First-principles data

r2SCAN's bands fitted to HSE06's (with spin-orbit coupling) predicts that Cu$_{2}$Cd$_{3}$(PO$_{4}$)$_{4}$ (P1) has an E$_{g}$ used (HSE06+SOC) of 1.94 eV.